We ran DFT (r2SCAN) on ruthenium-99 Mössbauer spectra of RuZn3 (space group I4/mmm, tetragonal) and found that its isomer shift (IS) at the Ru site relative to Ru metal is -0.58 mm/s, its Ru quadrupole coupling constant is -0.71 mm/s, its main component V_zz of the EFG tensor at Ru is -9.23 ×10²¹ V/m² and its Ru-site field-gradient asymmetry parameter is 0.00.

When ruthenium-99 Mössbauer spectra of LaRuGa5 (space group P4/mmm, tetragonal) is calculated with DFT (r2SCAN), the isomer shift (IS) at the Ru site relative to Ru metal is -0.34 mm/s, the Ru quadrupole coupling constant is -0.04 mm/s, the main component V_zz of the EFG tensor at Ru is -0.53 ×10²¹ V/m² and the Ru-site field-gradient asymmetry parameter is 0.00.

When ruthenium-99 Mössbauer spectra of Zr3RuN (space group Cmcm, orthorhombic) is calculated with DFT (r2SCAN), the isomer shift (IS) at the Ru site relative to Ru metal is 0.16 mm/s, the Ru quadrupole coupling constant is 0.55 mm/s, the main component V_zz of the EFG tensor at Ru is 7.08 ×10²¹ V/m² and the Ru-site field-gradient asymmetry parameter is 0.79.

We ran DFT (r2SCAN) on ruthenium-99 Mössbauer spectra of TaVRu2 (space group P4/mmm, tetragonal) and found that its isomer shift (IS) at the Ru site relative to Ru metal is 0.07 mm/s, its Ru quadrupole coupling constant is -0.13 mm/s, its main component V_zz of the EFG tensor at Ru is -1.68 ×10²¹ V/m² and its Ru-site field-gradient asymmetry parameter is 0.00.

When ruthenium-99 Mössbauer spectra of Tl3RuO7 (space group Pbam, orthorhombic) is calculated with DFT (r2SCAN), the isomer shift (IS) at the Ru site relative to Ru metal is 0.11 mm/s, the Ru quadrupole coupling constant is 0.66 mm/s, the main component V_zz of the EFG tensor at Ru is 8.47 ×10²¹ V/m² and the Ru-site field-gradient asymmetry parameter is 0.17.

We ran DFT (r2SCAN) on ruthenium-99 Mössbauer spectra of MgRu2Sn (space group Fm-3m, cubic) and found that its isomer shift (IS) at the Ru site relative to Ru metal is -0.65 mm/s and its Ru quadrupole coupling constant is 0.00 mm/s.

We ran DFT (r2SCAN) on ruthenium-99 Mössbauer spectra of V6RuGe (space group Pm-3, cubic) and found that its isomer shift (IS) at the Ru site relative to Ru metal is 0.38 mm/s and its Ru quadrupole coupling constant is 0.00 mm/s.

When the 99Ru Mössbauer spectrum of Sc3RuCu2 (space group P4/mmm) is calculated with DFT (r2SCAN), the isomer shift (IS) at the Ru site relative to Ru metal is -0.03 mm/s, the Ru quadrupole coupling constant is 0.42 mm/s, the main component V_zz of the EFG tensor at Ru is 5.41 ×10²¹ V/m² and the Ru-site field-gradient asymmetry parameter is 0.00.

When ruthenium-99 Mössbauer spectra of V4W3Ru2 (space group P-3m1, trigonal) is calculated with DFT (r2SCAN), the isomer shift (IS) at the Ru site relative to Ru metal is 0.12 mm/s and the Ru quadrupole coupling constant is -0.01 mm/s.

We ran DFT (r2SCAN) on ruthenium-99 Mössbauer spectra of YRuSn2 (space group Cmcm, orthorhombic) and found that its isomer shift (IS) at the Ru site relative to Ru metal is -0.49 mm/s, its Ru quadrupole coupling constant is 0.46 mm/s, its main component V_zz of the EFG tensor at Ru is 5.88 ×10²¹ V/m² and its Ru-site field-gradient asymmetry parameter is 0.22.

When ruthenium-99 Mössbauer spectra of Y2Ru2Zn15 (space group R-3m, rhombohedral) is calculated with DFT (r2SCAN), the isomer shift (IS) at the Ru site relative to Ru metal is -0.49 mm/s, the Ru quadrupole coupling constant is 0.30 mm/s, the main component V_zz of the EFG tensor at Ru is 3.87 ×10²¹ V/m² and the Ru-site field-gradient asymmetry parameter is 0.00.

We ran DFT (r2SCAN) on the 99Ru Mössbauer spectrum of Mn3CoRu2As3 (space group Amm2) and found that its isomer shift (IS) at the Ru site relative to Ru metal is -0.56 mm/s, its Ru quadrupole coupling constant is 0.07 mm/s, its main component V_zz of the EFG tensor at Ru is 0.91 ×10²¹ V/m² and its Ru-site field-gradient asymmetry parameter is 0.12.